unsupported (001) slab of rutile TiO2 (space group P42/mnm) containing 9 cation layers, clean surface
functional: one-shot HSE06 on r2SCAN+rVV10 orbitals and geometries
remark: not checked against measurements; one-shot gaps come out too wide in this compound; the k-mesh can miss a band edge
electron affinity (mean of both faces): 3.07 eV
calculated band gap (counting any surface states): 3.7 eV

unsupported 6-cation-layer Hf0.5Zr0.5O2 (001) slab cleaved from the monoclinic P21/c phase, hafnium and zirconium occupying alternate planes, 1 H2O added to each face of the 27 Å² cell
functional: r2SCAN on r2SCAN+rVV10 geometries
remark: not checked against measurements
energy relative to the bulk monoclinic (P21/c) phase and free H2O at 0 K: 121.6 meV per cation
energy of the crystal that it was cut from relative to the bulk monoclinic (P21/c) phase: 0.3 meV per cation

pristine W(110), Cl atom (in Cl3MoO; bonded to Mo, and to 2 W of the surface) of the adsorbed product of the step MoOCl4 → MoOCl3* + Cl*, 0.88 nm⁻² coverage
functional: PBEsol ΔSCF on r2SCAN+rVV10 geometries
remark: not checked against measurements; not fully relaxed in its magnetic state; the product may have lower forms
core-level Cl 2p3/2 binding-energy shift (relative to Cl bonded to Mo in gaseous MoOCl4, after adding the adsorbate-free surface's work function): -1.65 eV

gaseous ZrCl(OEt), name: chloro(ethoxo)zirconium
functional: CCSD(T)//ωB97X-D3(BJ)
remark: not checked against measurements; a ground state's spin is unsure; not a one-electron transition, so may not be a spectrum's first strong band
vertical ionization energy: 6.74 eV